formula & case & functional & remark & quadrupole coupling C_Q of ¹⁷O [MHz] \\
\hline
amorphous InGaZnO$_{4}$ (a-InGaZnO$_{4}$) & O atom (bonded to 1 In and 2 Ga; 1.71 Å from the defect) at interstitial H (charge -1; as a hydroxyl; nearest metals Zn at 2.5 Å, Ga at 2.6 Å, Ga at 2.6 Å, Zn at 2.7 Å and In at 3.0 Å) & LAK on r²SCAN geometries & such values missed their lab check; a learned potential made the glass; it may ionize in a larger cell; metals trap two of the electrons, and in HSE06 such forms are almost never as stable as charge +1; includes a lasting rearrangement of the glass & -4.57 \\